First-principles data

Crystal	Space group	Functional	Average volume per atom [A^3/atom]
Co₆Hf₃B₃Si₂Ge	Fmm2	HISS	11
beryllium magnesium zinc sulfide (Be₂MgZn₅S₈)	Amm2	MACE-MPA-0 (machine-learned potential)	19
ZrCoCu2	Fmmm	HSE06	14
MnAl₆ intermetallic	Cmcm	PET-OMat-S (machine-learned potential)	15
Al₂Co₆Rh₆NbTa	Imm2	r2SCAN	13
A15 Cr₃Ge	-	PBEsol	12
Mg4Al3GaS10	Cm	rev-vdW-DF2	20
EuZnAl₃ intermetallic	F222	r2SCAN	20
Ba₂TeH₂	I4/mmm	PBEsol	26
PtSnS₃Se	Cm	SevenNet-0+D3(BJ) (machine-learned potential)	21
La4PS3	I4/mmm	SevenNet-l3i5 (machine-learned potential)	26
WMo₂Co₂ intermetallic	I4mm	EAM (force field)	14